## CaVO2 (I4_1/amd)
r²SCAN+U results
maximum on-site magnetic moment: 2.21 μB
saturation magnetisation μ_0M_s: 0.00 T
magnetic energy difference ΔE = E_other − E_FM (lowest-energy other order): -109 meV per magnetic atom

## Y3GaO (Pnma)
r2SCAN meta-GGA results
maximum on-site magnetic moment: 0.14 μB
saturation magnetisation μ_0M_s: 0.14 T
absolute value of the spin polarization at E_F: 28 %

## SrCaCu(PO4)2 (P-1)
r²SCAN+U results
maximum on-site magnetic moment: 0.70 μB
saturation magnetisation μ_0M_s: 0.00 T
magnetic energy difference ΔE = E_other − E_FM (lowest-energy other order): -1 meV per magnetic atom

## MnCo (Pm-3m)
r2SCAN meta-GGA results
maximum on-site magnetic moment: 3.03 μB
saturation magnetisation μ_0M_s: 2.05 T
absolute value of the spin polarization at E_F: 83 %
magnetic energy difference ΔE = E_other − E_FM (lowest-energy other order): 43 meV per magnetic atom